Computed values

## InGaZnO$_{4}$ in a low-density amorphous state at 5.53 g/cm³, O atom (bonded to 1 In and 2 Ga; 2.66 Å from the defect) at an O vacancy (charge +2; the missing O was bonded to 2 Ga and 2 Zn; nearest metals Zn at 2.1 Å, Ga at 2.3 Å, Ga at 2.4 Å, Zn at 2.4 Å and Ga at 2.9 Å)
HSE06 on r2SCAN geometries results
remark: such values missed their lab check; a learned potential made the glass
¹⁷O quadrupole coupling C_Q (eQV_zz/h): 5.04 MHz